Formula  Symmetry  Method  Remark  Result
TlYF<sub>6</sub>  Amm2, no. 38  r2SCAN  -  position of the strongest infrared absorption line 211 cm^-1; IR intensity of the strongest mode 522 km/mol per formula unit; summed intensity of all IR-active modes per unit volume 24.31 km/mol per Å³; fraction of the total IR intensity in the strongest line 22 %; highest Γ-point phonon frequency without LO–TO splitting 452 cm^-1
Mg<sub>2</sub>ZnP<sub>2</sub>  P3m1, no. 156  r2SCAN  with a line 100% as strong at 228 cm⁻¹  position of the strongest infrared absorption line 235 cm^-1